{"compound": "silver palladium selenide AgPd5Se8", "space_group": "No. 216", "method": "r²SCAN", "imaginary part of the interband dielectric function at 0.5 eV": 23, "imaginary part of the interband dielectric function at 0.75 eV": 26, "imaginary part of the interband dielectric function at 1 eV": 36, "imaginary part of the interband dielectric function at 1.25 eV": 27, "imaginary part of the interband dielectric function at 1.5 eV": 27, "imaginary part of the interband dielectric function at 2 eV": 18}
{"compound": "ScIrSn2", "space_group": "Cmcm", "method": "r²SCAN", "imaginary part of the interband dielectric function at 3 eV": 17, "imaginary part of the interband dielectric function at 5 eV": 11}
{"compound": "Ta-Fe-Pd compound TaFe2Pd", "space_group": "No. 123", "method": "r²SCAN", "imaginary part of the interband dielectric function at 3 eV": 23, "imaginary part of the interband dielectric function at 5 eV": 8.8}
{"compound": "lithium niobium oxide Li2NbO3", "space_group": "No. 71", "method": "r²SCAN", "imaginary part of the interband dielectric function at 3 eV": 0.02, "imaginary part of the interband dielectric function at 5 eV": 5.1}
{"compound": "barium gold sulfide Ba2AuS3", "space_group": "No. 71", "method": "r2SCAN+rVV10", "imaginary part of the interband dielectric function at 0.5 eV": 0.00, "imaginary part of the interband dielectric function at 0.75 eV": 0.00, "imaginary part of the interband dielectric function at 1 eV": 0.00, "imaginary part of the interband dielectric function at 1.25 eV": 0.00, "imaginary part of the interband dielectric function at 1.5 eV": 0.05, "imaginary part of the interband dielectric function at 2 eV": 0.85}
{"compound": "Ba-Zn-Ga-Al compound Ba2Zn6GaAl", "space_group": "No. 12", "method": "r²SCAN", "imaginary part of the interband dielectric function at 3 eV": 12, "imaginary part of the interband dielectric function at 5 eV": 4.3}
{"compound": "Sr-Sc-Pt-Al compound Sr2ScPt4Al3", "space_group": "No. 115", "method": "r²SCAN", "imaginary part of the interband dielectric function at 3 eV": 7.9, "imaginary part of the interband dielectric function at 5 eV": 5.2}
{"compound": "Nb2MnPd", "space_group": "P4/mmm", "method": "r²SCAN", "imaginary part of the interband dielectric function at 0.5 eV": 74, "imaginary part of the interband dielectric function at 0.75 eV": 54, "imaginary part of the interband dielectric function at 1 eV": 62, "imaginary part of the interband dielectric function at 1.25 eV": 47, "imaginary part of the interband dielectric function at 1.5 eV": 32, "imaginary part of the interband dielectric function at 2 eV": 30}